Simulation summary

Q: What does LAK on r2SCAN geometries give for a Ga atom (bonded to 4 O; 3.77 Å from the defect) at interstitial H (charge -1; as H on metal; nearest metals Zn at 1.7 Å, Zn at 1.7 Å, In at 2.5 Å, Ga at 3.0 Å and Zn at 3.2 Å) in a-InGaZnO (In:Ga:Zn = 2:1:1) (remark: such values missed their lab check; a learned potential made the glass; usually not the lowest form at this charge)?
A: The ⁷¹Ga C_Q is 22.6 MHz.

Q: What does r2SCAN meta-GGA give for a Ga atom (bonded to 4 O; 2.38 Å from the defect) at interstitial H (charge -1; as a hydroxyl; nearest metals Zn at 2.2 Å, Ga at 2.4 Å, Ga at 2.6 Å, In at 2.7 Å and Ga at 3.1 Å) in amorphous InGaZnO4 (remark: such values missed their lab check; a learned potential made the glass; the structure isn't a minimum in HSE06; metals trap two of the electrons, and in HSE06 such forms are almost never as stable as charge +1; includes a lasting rearrangement of the glass; the sign means little, as η is near 1)?
A: The ⁷¹Ga C_Q is -10.3 MHz and the EFG asymmetry parameter η is 0.91.

Q: What does r2SCAN meta-GGA give for a Ga atom (bonded to 4 O at 1.85 to 1.95 Å) in a-InGaZnO (In:Ga:Zn = 1:4:1) (quenched structure 2, no defects) (remark: such values missed their lab check; a learned potential made the glass)?
A: The ⁷¹Ga C_Q is 19.7 MHz and the EFG asymmetry parameter η is 0.78.

Q: What does r2SCAN meta-GGA give for a Ga atom (bonded to 4 O at 1.80 to 1.91 Å) in a-InGaZnO (In:Ga:Zn = 1:3:6) (quenched structure 1, no defects) (remark: such values missed their lab check; a learned potential made the glass)?
A: The ⁷¹Ga C_Q is 16.3 MHz and the EFG asymmetry parameter η is 0.72.

Q: What does r2SCAN with semicore states give for a Ga atom (bonded to 4 O at 1.84 to 1.94 Å) in a-Ga-Zn-O (cation ratio Ga:Zn = 5:1) (quenched structure 1, no defects) (remark: such values missed their lab check; a learned potential made the glass)?
A: The ⁷¹Ga C_Q is -14.4 MHz.

Task: estimate the r2SCAN with semicore states result for a Ga atom (bonded to 5 O at 1.87 to 2.14 Å) in amorphous Ga2O3 (defect-free, quenched sample 3) (remark: such values missed their lab check; a learned potential made the glass).
Answer: ⁷¹Ga C_Q -19.4 MHz

Q: What does HSE06 on r2SCAN geometries give for a Ga atom (bonded to 4 O; to 5 O without the defect; 2.17 Å from the defect) at an O vacancy holding two H (charge +2; as one H on metal and a hydroxyl; the missing O was bonded to 4 Ga; nearest metals Ga at 1.8 Å, Ga at 2.0 Å, Ga at 2.2 Å, Ga at 2.2 Å and Ga at 3.3 Å) in a-In-Ga-O (cation ratio In:Ga = 1:2) (remark: such values missed their lab check; a learned potential made the glass)?
A: The ⁷¹Ga C_Q is 16.1 MHz.

Q: What does LAK on r2SCAN geometries give for a Ga atom (bonded to 4 O at 1.82 to 1.90 Å) in a-InGaZnO (In:Ga:Zn = 4:2:3) (quenched structure 6, no defects) (remark: such values missed their lab check; a learned potential made the glass; the sign means little, as η is near 1)?
A: The ⁷¹Ga C_Q is -12.5 MHz.

Task: estimate the HSE06 on r2SCAN geometries result for a Ga atom (bonded to 4 O; 2.95 Å from the defect) at an O vacancy holding one H (charge +1; as H on metal; the missing O was bonded to 2 Ga and 1 Zn; nearest metals Ga at 1.7 Å, Zn at 1.9 Å, Ga at 2.1 Å, Ga at 2.9 Å and In at 3.5 Å) in a-InGaZnO (In:Ga:Zn = 1:3:2) (remark: such values missed their lab check; a learned potential made the glass).
Answer: ⁷¹Ga C_Q 11.0 MHz

Task: estimate the r2SCAN meta-GGA result for a Ga atom (bonded to 4 O at 1.82 to 1.89 Å) (the lower in coupling of 2 such) in a-InGaZnO (In:Ga:Zn = 1:2:1) (quenched structure 2, no defects) (remark: such values missed their lab check; a learned potential made the glass).
Answer: ⁷¹Ga C_Q -13.0 MHz and EFG asymmetry parameter η 0.88

Task: estimate the LAK on r2SCAN geometries result for a Ga atom (bonded to 5 O at 1.88 to 1.98 Å) in amorphous In-Ga oxide (In:Ga = 3:1) (defect-free, quenched sample 3) (remark: such values missed their lab check; a learned potential made the glass).
Answer: ⁷¹Ga C_Q 7.4 MHz

Task: estimate the HSE06 on r2SCAN geometries result for a Ga atom (bonded to 4 O; 3.60 Å from the defect) at an O vacancy holding one H (charge +1; as H on metal; the missing O was bonded to 1 In and 2 Ga; nearest metals Ga at 1.7 Å, In at 2.0 Å, Ga at 2.8 Å, Ga at 2.9 Å and Ga at 3.3 Å) in a-InGaZnO (In:Ga:Zn = 2:3:1) (remark: such values missed their lab check; a learned potential made the glass).
Answer: ⁷¹Ga C_Q 22.3 MHz